At the G0W0@ωB97X-D3(BJ)//ωB97X-D3(BJ) level, gaseous TiCl3(NHMe) (name: trichloro(methylamido)titanium) (remark: not checked against measurements) shows a binding energy of occupied level 13 (counted from the highest, with levels of like energy grouped) of 22.5 eV, a binding energy of occupied level 14 (counted from the highest, with levels of like energy grouped) of 24.4 eV and a binding energy of occupied level 15 (counted from the highest, with levels of like energy grouped) of 27.8 eV.
According to r2SCAN on HSE06 geometries, Pt on Ge's site in diamond-cubic Ge in Fd-3m (at the measured lattice, charge -1, spin 1/2, about Cs symmetry, nucleus: Ge with 1 Pt at 2.37 Å and 3 Ge at 2.40 to 2.49 Å, 2.37 Å from the atom with the most spin) (remark: sensitive to the k-mesh; rough, as it's sensitive to the k-mesh; the isotropic part lacks core polarization) has an isotropic ⁷³Ge hyperfine coupling a of 7.87 MHz and an axial ⁷³Ge hyperfine coupling b (A∥ = a + 2b) of 0.48 MHz.
At the DD-r2SCAN + one-dimensional multiphonon theory with HSE06 coupling level, the Cu–H complex (Cu_Zn–H_i) in ZnO (total magnetization (μB): 1 for q = +1, 0 for q = 0) (remark: such values missed their lab check badly, and real capture can be far faster) shows a direct multiphonon capture cross-section at 300 K (electron capture at charge +1) of 8.7e-14 cm².
According to r2SCAN, an O atom (bonded to 2 Ga and 2 Zn; to 2 Ga and 1 Zn without the defect; 2.93 Å from the defect) at an O vacancy holding one H (charge +1; as H on metal; the missing O was bonded to 1 Ga and 2 Zn; nearest metals Zn at 1.6 Å, Zn at 1.9 Å, Ga at 2.8 Å, Ga at 3.2 Å and Ga at 3.4 Å) in gallium zinc oxide (amorphous, 1 Ga per 1 Zn) (remark: such values missed their lab check; a learned potential made the glass; includes a lasting rearrangement of the glass; the sign means little, as η is near 1) has a quadrupole coupling C_Q of ¹⁷O of -3.26 MHz and a field-gradient asymmetry η of 0.96.
According to HSE06 on r2SCAN geometries, an O atom (bonded to 3 In and 1 Ga; 3.33 Å from the defect) at interstitial H (charge -1; as H on metal; nearest metals Ga at 1.7 Å, In at 1.9 Å, Ga at 3.0 Å, In at 3.2 Å and In at 3.4 Å) in indium gallium oxide (amorphous, 2 In per 1 Ga) (remark: such values missed their lab check; a learned potential made the glass; the structure isn't a minimum in HSE06; usually not the lowest form at this charge) has a quadrupole coupling C_Q of ¹⁷O of -2.09 MHz.
At the LAK on r2SCAN geometries level, an O atom (bonded to 3 In; 3.89 Å from the defect) at interstitial H (charge +1; as a hydroxyl; nearest metals In at 2.6 Å, In at 2.7 Å, In at 3.1 Å, In at 3.3 Å and In at 3.4 Å) in amorphous-phase In2O3 (remark: such values missed their lab check; a learned potential made the glass; includes a lasting rearrangement of the glass) shows a quadrupole coupling C_Q of ¹⁷O of 4.91 MHz.
According to r2SCAN on r2SCAN+rVV10 geometries, an F atom (in ClF2; bonded to Cl; F-Cl 1.64 Å) of reacted ClF3 (split into ClF2 (on O) and F (on Ti)) on bare, unpassivated (101) surface of the anatase polymorph of TiO2 (adsorption density 0.86 nm⁻²) (remark: other products may be lower) has a Bader charge of F (ground state) of -0.41 e.
At the r2SCAN+rVV10 level, the band of the antisymmetric Si-C stretch of CH3 bonded to Si (mixed with the rock of CH3 bonded to Si; 2 modes per cell) at the reacting site before the step SiMe3* → SiMe2* + Me* (earlier: SiMe3(NMe2) dissociates at its bond to NMe2) on bare aluminum (111) substrate (simulation cell of 1.1 nm²) shows a mean length of the stretching bonds of 1.888 Å, a Cartesian force constant between the bond's two atoms (along the bond) of 13.1 eV/Å² and a share of the named motion in the band of 68 %.
At the rev-vdW-DF2 level, Ti at one outermost-plane Si site of the Si-terminated C49-TiSi2(021) slab (setting with a < c < b) (remark: this method missed its lab check on pure metals; the real surface would probably be partly covered by its own adatoms; metastable, as the impurity lies lower away from the site) shows a substitution energy (Ti taken from solid Ti, Si returned to solid Si) of 0.79 eV and a segregation energy (from the like site 5.4 Å deep, negative if this site is favored) of 0.18 eV.
According to r2SCAN on HSE06 geometries, the Ca–W complex (Ca_Hf–W_Hf) in m-HfO2 (charge +1, spin 1/2, about C1 symmetry, nucleus: Hf with 7 O at 2.04 to 2.23 Å, 2.22 Å from the atom with the most spin) (remark: this charge is never the stable one; the isotropic part lacks core polarization) has an isotropic ¹⁷⁷Hf hyperfine coupling a of -15.0 MHz and an axial ¹⁷⁷Hf hyperfine coupling b (A∥ = a + 2b) of -0.62 MHz.
According to RPBE on r2SCAN geometries, vacancy-mediated migration of Rh in NbSi2 in P6222, No. 180 (at a Nb lattice site with a paired Nb vacancy, rich limits bounded by the pure elements or by spontaneously forming vacancies, no competing compounds included) (remark: the same calculation in r2SCAN missed its lab check; an upper bound; diffusion in real samples may be far faster) has an activation energy of diffusion with equilibrium vacancies (Nb-rich) of 7.93 eV and an activation energy of diffusion with equilibrium vacancies (Si-rich) of 6.36 eV.
According to LDA, Be and Ge co-doped wurtzite AlN (4.17% and 4.17% of cation sites, respectively) (zero stress, single Al44Be2Ge2N48 SQS, homogeneous polarization switching via the nonpolar h-BN-like phase) (remark: the same calculation in r2SCAN+rVV10 missed its lab check; real films switch at far lower fields) has an intrinsic coercive field from the path's steepest slope (forward) of 28.7 MV/cm and an intrinsic coercive field from the path's steepest slope (backward) of 28.9 MV/cm.